DFT (PBE) run on Ba2PbTiO6 [Fm-3m] finished: calculated direct gap Eg,dir = 1.367 eV
vdW-DF run on K2TaNbO6 [Fm-3m], -0.8% biaxial strain parallel to (001) finished: calculated direct gap Eg,dir = 1.788 eV
HSE06 hybrid DFT run on indium monoselenide, 2D slab, +2% uniaxial strain along the shortest lattice vector finished: calculated direct gap Eg,dir = 2.740 eV
PBEsol0 run on Cd2Ti2P3Cl3 [C2/m], external pressure of 4.5 GPa finished: calculated direct gap Eg,dir = 1.902 eV
HSE06@PBE run on LiAgTa2O6 [R3], -0.5% biaxial strain parallel to (0001) finished: calculated direct gap Eg,dir = 4.161 eV
PBEsol0 run on aluminium tantalate [Cmc2_1], uniaxial strain ∥ [001]: +3%, transverse dimensions constant finished: calculated direct gap Eg,dir = 5.796 eV
HSE06@PBE run on Sr2HfSnO6 [C2/m] finished: calculated direct gap Eg,dir = 6.035 eV
DFT (PBE) run on MgCd2S2Se [P3m1] finished: calculated direct gap Eg,dir = 1.402 eV
DFT (PBEsol) run on zincblende indium(III) phosphide [F-43m] finished: calculated direct gap Eg,dir = 0.580 eV [observed: band gap 1.35 eV (sphalerite, at Γ)]
TASK run on aluminium sulphide [R-3c], +1.5% biaxial strain parallel to (0001) finished: calculated direct gap Eg,dir = 4.155 eV [observed: unstrained Al2S3 (α, P61): band gap 4.1 eV (300 K)]
GW (G0W0@PBE) run on lead titanium oxide [Pm-3m], same cell size and shape as PbHfO3 finished: calculated direct gap Eg,dir = 2.879 eV
DFT (PBE) run on MgCd3S2Se2 [P3m1], same cell size and shape as MgZn3S2Se2 finished: calculated direct gap Eg,dir = 1.368 eV